LC-ωPBE-D3(BJ)/SMD//B3LYP-D4 run on aqueous cleavage of the Si-O bond of SiF3-OB(OH)3⁻ (a cluster model of borosilicate glass) by HF with H3O⁺, 3 further explicit waters, etchant at 1 mol/L, its parts already together, associative path (remark: this method missed its lab check; in ωB97M-V/SMD it lies below a neighboring minimum, so is no barrier from that side) finished: G_rel of the 2nd TS (H transfer, 25 °C, reference: reactants at infinite separation) = -26.2 kJ mol⁻¹
rev-vdW-DF2 run on subsurface interstitial H under the Ru/Si-terminated CsCl-type RuSi(110) surface, the most weakly bound atom of an adsorbed layer of 9.6 H atoms/nm² (7 per cell), with the others left on the surface, most stable site up to 2.15 Å deep finished: smallest of the three hydrogen vibration frequencies in the rigid-lattice approximation = 772 1/cm, ν_mid(H) (middle of 3 modes, fixed host) = 898 1/cm, H vib. freq. (fixed host, max. of 3 modes) = 1070 1/cm
harmonic transition-state theory on rev-vdW-DF2 run on H loss from cyclo[CCHCH2CH2CHCH]* to the surface, giving cyclo[CCHCH2CHCHCH]* + H*, on Co(0001) (remark: this method missed its lab check on barriers) finished: log10(k_1/s⁻¹), forward step, T = 200 °C = 11.3, log10(k_1/s⁻¹), forward step, T = 300 °C = 11.5, log10(k_1/s⁻¹), forward step, T = 400 °C = 11.7, 300 °C reverse rate constant per site at unit coverages, log10(k/s⁻¹) = 8.1
CCSD(T)//ωB97X-D3(BJ) run on gas-phase DEA reaction CHF2Cl + e⁻ → CHF2⁻ + Cl (remark: not checked against measurements) finished: thermochemical threshold E_th(0 K) = 2.94 eV
r²SCAN+rVV10//rev-vdW-DF2 run on SiHI2 adsorbed on Si-terminated MnP-type RhSi(011) (axes b < a < c) (remark: the same calculation in rev-vdW-DF2 missed its lab check; some starts fell apart, so it may be short-lived) finished: reaction energy to form it from the gases HI, SiH4 and H2 = -3.42 eV
transition-state theory on rev-vdW-DF2 run on a single Co adatom on bare MgO(100) (remark: the same calculation in r2SCAN+rVV10 missed its lab check on barriers; the prefactor is assumed, and may be tenfold off) finished: adatom hop rate per path along the easy diffusion direction at 25 °C = 4500 s⁻¹, adatom hop rate per path along the easy diffusion direction at 100 °C = 380000 s⁻¹, adatom hop rate per path along the easy diffusion direction at 250 °C = 6.7e+07 s⁻¹, adatom hop rate per path along the easy diffusion direction at 400 °C = 1.2e+09 s⁻¹
PBEsol on r²SCAN+rVV10 geometries run on unsupported 6-cation-layer ZrO2 (110) slab cleaved from the tetragonal P42/nmc phase, indexed on a 3.6 × 3.6 × 5.2 Å cell, with 2 H2O taken up on each face per 26 Å² cell (remark: the same calculation in r2SCAN+rVV10 missed its lab check) finished: surface energy σ (mean of both faces, relative to the crystal and free H2O at 0 K) = -0.29 J m⁻², average adsorption energy E_ads per H2O molecule, referenced to the clean slab (negative if favourable) = -1.748 eV
PBE0-D3(BJ)//ωB97X-D3(BJ) run on the gas-phase dissociative electron attachment e⁻ + AlMe(NH2)2 → Al(NH2)2 + CH3⁻ (remark: not checked against measurements) finished: thermochemical threshold E_th(0 K) = 3.56 eV
r2SCAN run on monoclinic HfO2 (space group P21/c), Si on Hf's site next to interstitial N, charge +3, C1 symmetry, local vibrational mode: the 3rd highest of 4 (remark: may lie within the host's longitudinal optical band) finished: kinetic energy distribution (KED) fraction for the N atom in the defect = 0.36, mode kinetic energy fraction on O at 1.38 Å from the defect's N = 0.34, mode kinetic energy fraction on O at 1.36 Å from the defect's N = 0.06, kinetic energy distribution (KED) fraction for the Si atom in the defect = 0.05, mode kinetic energy fraction on O at 1.44 Å from the defect's N = 0.04, mode kinetic energy fraction on O at 1.70 Å from the defect's Si = 0.04
LC-ωPBE-D3(BJ)/SMD//B3LYP-D4 with no outer waters run on the aqueous conversion of [Mn(C5H7O2)(H2O)4]⁺ (octahedral, sextet, ligand bound by 2 carbonyl O) to [Mn(C5H7O2)(H2O)3]⁺ (trigonal bipyramidal, sextet, ligand bound by 2 carbonyl O), balanced by liquid water; ligand, in any protonation state: acetylacetonate (remark: not checked against measurements) finished: ΔG° at 25 °C = 6.5 kJ mol⁻¹
r²SCAN+rVV10 run on densified a-SiO2, one HF molecule, at one cell's bottleneck, in a ring of 10 Si and 10 O atoms, centred 2.1 Å from the nearest atom of the undisturbed glass, closest contact H to O 1.61 Å (remark: the glass is a bond-switching model) finished: hop distance over the barrier = 4.1 Å, max. net displacement of a matrix atom in the diffusion jump = 0.2 Å, single-jump E_a from the less stable side (coarser settings) = 0.45 eV, migration energy E_m for that individual jump from its deeper side, computed with coarser settings = 0.71 eV
rev-vdW-DF2 run on SiH2OC(CH3)(CHC(CH3)(O)) on Mo(111) (remark: some starts fell apart, so it may be short-lived) finished: smallest bond length between C of the adsorbate and Mo of the surface = 2.28 Å, smallest bond length between O of the adsorbate and Mo of the surface = 2.14 Å, smallest bond length between Si of the adsorbate and Mo of the surface = 2.49 Å, smallest bond length between H of the adsorbate and Mo of the surface = 1.92 Å, longest C–C bond in the adsorbed species = 1.51 Å, carbon–oxygen bond length in the adsorbate = 1.41 Å
r²SCAN + Boltzmann transport run on rock salt ZrP (remark: this method missed its lab check; the mean free path is too short for Boltzmann transport to be reliable) finished: electron mean free path at 295 K, ρλ/ρ_ph = 3.43 nm, electronic mean free path at 295 K, weighted by contribution to the current = 3.67 nm
HSE06 (partly with r²SCAN force constants) + T-matrix and Boltzmann transport run on α-Ga2O3 (space group R-3c), Hf(Ga), charge +1, no free-carrier scattering, 1e20 defects/cm³, averaged over directions (remark: the same calculation in r2SCAN missed its lab check on dopants that give free carriers; the defect's scattering is probably a little low) finished: lattice thermal conductivity reduction at 300 K = 14 %, Δ(1/κ) at 300 K = 11 m K/kW
HSE06 run on an O vacancy near the interface of monoclinic HfO2(001) on amorphous SiO2, 1.7 Å into the monoclinic HfO2 from interface 2, at a site bonded to 3 Hf (remark: one site in one model; this method missed its lab check) finished: effective correlation energy U_eff at charge state 0 = 1.44 eV, effective correlation energy U_eff at charge state -1 = -0.03 eV
r²SCAN+rVV10 run on germanium-doped tetragonal ZrO2 (P42/nmc) with 6.25% of cation sites taken by Ge and 1.56% of O sites empty without charge compensation, stress-free, one quasi-random Zr30Ge2O63 cell finished: average Bader charge per Ge atom = 1.92 e, average Bader charge per Zr atom = 2.69 e, average Bader charge per O atom = -1.34 e
r2SCAN run on oxygen interstitial (O_i) in a-In-Ga-Zn-O with In:Ga:Zn = 1:1:4, charge -2, as an oxide ion, with O bonded to Ga at 1.86 Å, Zn at 1.92 Å, Zn at 1.95 Å (remark: a learned potential made the glass) finished: highest local vibrational mode frequency of the defect (harmonic, frozen host) = 628 1/cm, atoms-in-molecules (AIM) charge on that oxygen atom = -1.30 e
HSE06 run on silicon dangling bond with two Si neighbors and one O neighbor, near the interface of a HfO2/SiO2 bilayer on Si(001), 0.5 Å into the Si from interface 4, the lower (001) face of Si against SiO2, total charge +1, reaction: Si-H + H in a bond of the channel → bare Si + H2 (remark: one path at one site in one model; this method missed its lab check) finished: E_a,fwd = 1.23 eV, reverse barrier = 0.85 eV, energy difference between final and initial states, E_f − E_i = 0.38 eV
HISS run on interstitial H in amorphous In-Ga-O with an In/Ga atomic ratio of 1/2, mean over sites (remark: a learned potential made the glass; not checked against measurements) finished: smallest single-jump barrier for the proton to move to another O, charge +1 = 0.83 eV
optB88-vdW//r²SCAN+rVV10 run on bare Cu(111), reaction Ru(tmm)(CO)3 → Ru(tmm)(CO)2* + CO* (Ru(tmm)(CO)3 = tricarbonyl(trimethylenemethane)ruthenium) at a full inhibitor layer of hexafluoroacetylacetone (enol) (bound by Hhfac → C5HO2F6* + ½ H2; 2.7 per nm²), 1.48 nm² cell (remark: not checked against measurements; a higher saddle may lie on the way; from a constrained structure, not a true saddle; the inhibitors move aside, over an unknown barrier) finished: saddle-point energy relative to the isolated reactants = 1.72 eV, barrier height measured from the adsorbed state = 2.24 eV, TS energy on the inhibited surface relative to that on the uninhibited surface, each at its best site = 1.76 eV
r2SCAN run on cubic GaAs (space group F-43m), H interstitial at the As-core 30° Shockley partial dislocation, Burgers vector 1/6⟨112⟩, line along ⟨110⟩, glide plane (111), core structure: glide set, with its core atoms paired along the line, one defect per 16.0 Å of line finished: shortest interatomic distance from H in the bulk crystal (charge state +1) = 1.54 Å, Löwdin partial charge of H in the bulk for the +1 charge state = -0.03 e
CCSD(T)//ωB97X-D3(BJ) run on gas-phase ligand-exchange reaction SiBr4 + BH3 → SiHBr3 + BH2Br (remark: not checked against measurements; its basis overbinds saddles with such heavy atoms, so the barrier is probably too low) finished: ΔH‡(298 K) relative to separated reactants on the singlet surface = 59.9 kJ mol⁻¹
scalar-relativistic MP2 run on neutral H atom interacting with a neutral Ca atom in vacuum, lowest electronic state found, relative to the separate atoms (remark: not checked against measurements) finished: pair potential V(r) at r = 0.05 Å = 4121.2 eV, pair potential V(r) at r = 0.07 Å = 2639.1 eV, pair potential V(r) at r = 0.1 Å = 1580.5 eV, pair potential V(r) at r = 0.125 Å = 1120.9 eV, pair potential V(r) at r = 0.15 Å = 837.3 eV, pair potential V(r) at r = 0.2 Å = 520.3 eV
transition-state theory with Eckart tunneling on ωB97M-V//ωB97X-D3(BJ) run on gas-phase ligand exchange NiCp2 + Al(CH3)3 → Ni(CH3)Cp + Al(CH3)2Cp (remark: not checked against measurements; one step's saddle wasn't found in DFT) finished: common logarithm of the high-pressure limiting rate coefficient in cm³ molecule⁻¹ s⁻¹ at 100 °C = -22.7, common logarithm of the high-pressure limiting rate coefficient in cm³ molecule⁻¹ s⁻¹ at 200 °C = -19.5, common logarithm of the high-pressure limiting rate coefficient in cm³ molecule⁻¹ s⁻¹ at 300 °C = -18.2, common logarithm of the high-pressure limiting rate coefficient in cm³ molecule⁻¹ s⁻¹ at 400 °C = -17.5